First-principles data

1. Fe4Zr3Si4(121) in No. 71: RPBE DFT-RPBE adsorption energy E_ads of O -1.522 eV
2. gamma-titanium monoaluminide(110): RPBE DFT-RPBE adsorption energy E_ads of O -1.544 eV
3. orthorhombic Ruddlesden–Popper La-4310(010) in No. 64: RPBE DFT-RPBE adsorption energy E_ads of O 1.647 eV, OOH adsorption energy (RPBE) 3.02 eV, RPBE adsorption energy of O relative to that of OOH -1.37 eV
4. Hf6C5 in No. 12: RPBE DFT-RPBE adsorption energy E_ads of O -2.899 eV